Computed values

According to a photodiode's simulation (drift-diffusion, with HSE06's gap and carriers and r2SCAN+rVV10's spectrum), RbCuSe in P63/mmc, No. 194 (wavelength: 980, thickness: 1500, diameter: 20, bias: 2, gap: HSE06, bands: hse06) has a quantum efficiency at 980 nm of 0.00 % and a bandwidth-efficiency product of 0.00 GHz.

At the a photodiode's simulation (drift-diffusion, with HSE06's gap and carriers and r2SCAN's spectrum) level, IrSbSe in Pmn21, No. 31 (wavelength: 980, thickness: 1000, diameter: 20, bias: 1, gap: HSE06, bands: hse06) shows a quantum efficiency at 980 nm of 0.00 % and a bandwidth-efficiency product of 0.00 GHz.